Calculated properties

Within r²SCAN, the lithium yttrium sulfide LiYS2 (space group R-3m) is found to have a shear modulus (Hill average) of 30.93 GPa, a Young's modulus (Hill average) of 77.21 GPa, a Poisson's ratio (Hill average) of 0.248, a longitudinal speed of sound in a polycrystal of 5.329 km/s, a transverse speed of sound in a polycrystal of 3.084 km/s and an elastic Debye temperature of 372.9 K. Ca4SnGeTe6 (space group C2/m) was studied in PBE0, where its shear modulus (Hill average) equals 26.19 GPa, its Young's modulus (Hill average) equals 65.04 GPa, its highest zone-centre vibration of the computed cell equals 202.7 cm⁻¹, its Poisson's ratio (Hill average) equals 0.242, its longitudinal speed of sound in a polycrystal equals 3.968 km/s and its transverse speed of sound in a polycrystal equals 2.315 km/s. Within PBEsol, SrCa7N4H4 (space group R3m) is found to have a shear modulus (Hill average) of 41.50 GPa, a Young's modulus (Hill average) of 100.2 GPa, an energy of mixing from Sr2NH and Ca2NH in the Fd-3m structure of 7.874 meV/atom, a Poisson's ratio (Hill average) of 0.207, a longitudinal speed of sound in a polycrystal of 6.351 km/s and a transverse speed of sound in a polycrystal of 3.860 km/s. Within SevenNet-l3i5 (machine-learned potential), Ga4Al2N3As3 (space group R3) is found to have a shear modulus (Hill average) of 16.71 GPa, a Young's modulus (Hill average) of 45.49 GPa, an elastic constant C11 of 62.83 GPa, an elastic constant C12 of 40.31 GPa, an elastic constant C13 of 42.80 GPa and an elastic constant C33 of 148.6 GPa. the hafnium zirconium nitride HfZrN (space group P2/m) was studied in PET-OMAD-S (machine-learned potential), where its shear modulus (Hill average) equals 80.55 GPa, its Young's modulus (Hill average) equals 206.4 GPa, its energy of mixing from Hf2N and Zr2N in the P-3m1 structure equals -0.515 meV/atom, its Poisson's ratio (Hill average) equals 0.281, its longitudinal speed of sound in a polycrystal equals 5.107 km/s and its transverse speed of sound in a polycrystal equals 2.819 km/s. Within SevenNet-l3i5 (machine-learned potential), Na6H2Cl3F (space group Cm) is found to have a shear modulus (Hill average) of 13.16 GPa, a Young's modulus (Hill average) of 32.91 GPa, a highest zone-centre vibration of the computed cell of 794.5 cm⁻¹, an energy of mixing from Na3HF2 and Na3HCl2 in the P-3m1 structure of 31.98 meV/atom, a Poisson's ratio (Hill average) of 0.250 and a longitudinal speed of sound in a polycrystal of 4.506 km/s. Within r²SCAN, the aluminum telluride Al2Te5 (space group I4/m) is found to have a shear modulus (Hill average) of 17.55 GPa, a Young's modulus (Hill average) of 37.41 GPa, an elastic constant C11 of 34.60 GPa, an elastic constant C12 of -9.03 GPa, an elastic constant C13 of 7.97 GPa and an elastic constant C33 of 63.83 GPa. MgLi2SiSe3S (space group Cm) was studied in PET-OMat-S (machine-learned potential), where its shear modulus (Hill average) equals 17.42 GPa, its Young's modulus (Hill average) equals 45.25 GPa, its highest zone-centre vibration of the computed cell equals 471.8 cm⁻¹, its energy of mixing from MgLi2SiS4 and MgLi2SiSe4 in the I-42m structure equals 2.987 meV/atom, its Poisson's ratio (Hill average) equals 0.299 and its longitudinal speed of sound in a polycrystal equals 4.476 km/s. Within PET-MAD-S 1.6 (machine-learned potential), the Sc-Cu-Ag compound ScCu3Ag2 (space group R3m) is found to have a shear modulus (Hill average) of 41.52 GPa, a Young's modulus (Hill average) of 108.3 GPa, a highest zone-centre vibration of the computed cell of 297.7 cm⁻¹, a Poisson's ratio (Hill average) of 0.304, a longitudinal speed of sound in a polycrystal of 4.221 km/s and a transverse speed of sound in a polycrystal of 2.238 km/s. Within PET-MAD-S 1.6 (machine-learned potential), CsNaPo (space group P4/nmm) is found to have a shear modulus (Hill average) of 6.78 GPa, a Young's modulus (Hill average) of 17.33 GPa, an elastic constant C11 of 25.91 GPa, an elastic constant C12 of 4.08 GPa, an elastic constant C13 of 10.52 GPa and an elastic constant C33 of 15.99 GPa. LiSi2As3 (space group Imm2) was studied in PBEsol, where its shear modulus (Hill average) equals 24.76 GPa, its Young's modulus (Hill average) equals 64.51 GPa, its Poisson's ratio (Hill average) equals 0.303, its longitudinal speed of sound in a polycrystal equals 4.841 km/s, its transverse speed of sound in a polycrystal equals 2.574 km/s and its elastic Debye temperature equals 308.8 K. the barium strontium cadmium nitride Ba2SrCd6N6 (space group P-31m) was studied in PET-MAD-S 1.6 (machine-learned potential), where its shear modulus (Hill average) equals 50.03 GPa, its Young's modulus (Hill average) equals 126.9 GPa, its highest zone-centre vibration of the computed cell equals 426.8 cm⁻¹, its energy of mixing from SrCd2N2 and BaCd2N2 in the P-3m1 structure equals 9.210 meV/atom, its Poisson's ratio (Hill average) equals 0.268 and its longitudinal speed of sound in a polycrystal equals 4.725 km/s.